Computed values

Sc₅Ge₂Sb₂ (Cmce) / r²SCAN / density 5.15 g/cm³ / energy above competing phases -18 meV/atom / cohesive energy 4.68 eV/atom / states at Fermi level 0.75 per eV per atom
Hg₂TeO₅ (C2/c) / HSE / calculated least direct gap 0.82 eV / calculated band gap with spin-orbit coupling 0.80 eV
Sc2GeSe4 (Fd-3m), (100) surface / r²SCAN (remark: may be polar) / surface energy 0.57 J/m2
Ti₅MgO₁₀ (P2₁) / r2SCAN+U / density 3.79 g/cm³ / energy above competing phases -3 meV/atom
W₂CdCaO₈ (I4̄) / r2SCAN+rVV10 / elongation of the equilibrium shape 1 / flatness of the equilibrium shape 1.12 / share of the equilibrium shape on its main form of face 35 % / mean surface energy of the equilibrium shape 0.83 J/m² / formation energy of a 5 nm particle -2.417 eV per atom / sphericity of the equilibrium shape 0.947
AlZnNi₃Y (P6̄2m) / r²SCAN / bulk modulus 134 GPa
V₂TaTe₆ (C2/m) / r2SCAN+rVV10 / calculated band gap 0.00 eV
Sn₇Ba₁₆GeO₃₂ (C2/m) / r2SCANh / formation energy -2.60 eV/atom
stannite CdAg₂GeSe₄ / HSE / magnetic moment 0.00 μB/atom
LiIr2O6 (P321), (10-10) surface / BEEF-vdW, on RPBE's structures / adsorption energy of H by BEEF-vdW -1.32 eV / adsorption energy of S by BEEF-vdW -1.45 eV / adsorption energy of H less that of S by BEEF-vdW 0.13 eV
As2Te3 (P21/c) / r2SCAN+rVV10 / density 5.73 g/cm³ / energy above competing phases 23 meV/atom / cohesive energy 2.71 eV/atom [measured: density = 6.1 g/cm³; As2Te3 (C2/m): cohesive energy = 2.64 eV per atom (heats of formation)]
BaAu2Zn3 (C2/m), compare: structure / GGA-PBEsol / band gap in PBEsol 0.00 eV